DFT results

Calculations on KNaBa2Br6 (R3) (+1.5% biaxial strain in the (0001) plane, other dimensions held) with GW (G₀W₀@r2SCAN) yield a calculated electronic band gap of 7.1 eV.
Calculations on MgHg5S5Se (Cm) with DFT-PBEsol yield a mean atomic volume of 25 Å³/atom.
Calculations on KSnFI2 (P21/m) with rVV10 yield a calculated minimum direct band gap of 2.423 eV.
With DFT-r2SCAN, we obtain for Ge3Si6C (Cm) a d_min(C–first shell) of 2.014 angstrom and a first-shell C bond distance (max.) of 2.169 angstrom.
With DFT-HSE06, we obtain for Hf3VP4 (P3m1) (remark: doubtful) a maximum local spin moment of 2.145 Bohr magnetons.
With DFT-PBEsol, we obtain for GdSH (P63/mmc) (remark: without LO-TO splitting) an ω_max(Γ) of 1191 cm-1.
Calculations on Si4C3Ge (I-42m) (+1% uniaxial strain along [110]) with DFT-HSE06 yield a calculated minimum direct band gap of 0.752 eV, an energy relative to the unstrained structure of 1.321 meV per atom and a uniaxial tensile stress (negative in compression) of 3.413 GPa.
Calculations on KRbSe (F-43m) with SevenNet-0 (machine-learned potential) yield a wavenumber of the lowest-lying optical phonon at the Brillouin zone centre (negative if imaginary) of 77.86 cm-1.